Computed values

Q: What does mBJ give for LaBiO3 (space group C2/m)?
A: The average electron effective mass is 1.28 m_0.

Task: estimate the r2SCAN+D3(BJ) result for In6 S1 Se5 (space group #156).
Answer: average electron effective mass 0.13 m_0

Task: estimate the r2SCAN meta-GGA result for ScTiTaO6 (space group P-31c) (remark: doubtful).
Answer: average electron effective mass 1.91 m_0

Task: estimate the r2SCAN meta-GGA result for Al2 As1 B1 N2 (space group #156).
Answer: average electron effective mass 0.28 m_0

Task: estimate the r2SCAN meta-GGA result for ordered Mg0.5Cd0.5S0.5Se0.25Te0.25 (space group #38).
Answer: average electron effective mass 0.20 m_0

Q: What does r2SCAN meta-GGA give for Ga4Al3N7 (space group R3m)?
A: The average electron effective mass is 0.36 m_0.

Q: What does DFT (PBEsol) give for Au1 Ca2 Cl1 O2 (space group #166) (biaxial ε∥ = +2%, (0001) plane)?
A: The average electron effective mass is 0.56 m_0.

Task: estimate the HSE06 hybrid DFT result for Cd2 O8 S1 Te1 (space group #115) (lattice fixed to that of Mg2TeSO8).
Answer: average electron effective mass 0.57 m_0

Q: What does HSE06 hybrid DFT give for BeCd4S5 (space group I-4)?
A: The average electron effective mass is 0.20 m_0.

Task: estimate the DFT (PBEsol) result for layered perovskite Sr2Nb2O7 (space group #36) ([100] axis strained uniaxially by -1%).
Answer: average electron effective mass 0.95 m_0

Task: estimate the HSE06 hybrid DFT result for Br2 I1 Rb1 (space group #166) ([0001] axis strained uniaxially by +1.2%).
Answer: average electron effective mass 0.73 m_0

Task: estimate the WC result for Mg2 O4 Pb1 (space group #12).
Answer: average electron effective mass 0.25 m_0

Task: estimate the r2SCAN meta-GGA result for LiYbO2 (space group I41/amd).
Answer: average electron effective mass 0.46 m_0

Q: What does SCAN+rVV10 give for perovskite KTaO3?
A: The average electron effective mass is 0.41 m_0.
Measurements on it find an electron mass of 0.8 m_e (perovskite, density-of-states, Seebeck coefficient).

Q: What does TASK give for ordered Mg0.5Cd0.25Zn0.25S (space group #156) (biaxial ε∥ = +1.2%, (0001) plane)?
A: The average electron effective mass is 0.32 m_0.

Q: What does DFT (PBEsol) give for Ag2 Se3 Si1 (space group #36)?
A: The average electron effective mass is 0.09 m_0.

Q: What does DFT (PBEsol) give for Br3 In1 Mg1 (space group #62)?
A: The average electron effective mass is 0.50 m_0.

Q: What does HSE06+D3 give for C12H10As2Te2 (space group #1)?
A: The average electron effective mass is 1.89 m_0.

Task: estimate the r2SCAN+rVV10 result for HgP2 (space group R3m) (remark: doubtful).
Answer: average electron effective mass 0.25 m_0

Q: What does GLLB-SC give for As5 B6 Sb1 (space group #6) (biaxial ε∥ = -3%, (100) plane)?
A: The average electron effective mass is 0.32 m_0.

Task: estimate the r2SCAN meta-GGA result for MgLi2SiS4 (space group I-42m).
Answer: average electron effective mass 0.55 m_0

Q: What does DFT (PBEsol) give for O3 Pt1 Sr1 (space group #182) (remark: doubtful: the result may have an error that comes from the set-up or the analysis)?
A: The average electron effective mass is 1.58 m_0.

Task: estimate the DFT-LDA result for C10H10Cl6IN2P (space group #12).
Answer: average electron effective mass 1.11 m_0

Q: What does r2SCAN meta-GGA give for HfZrMo4O16 (space group C2)?
A: The average electron effective mass is 1.63 m_0.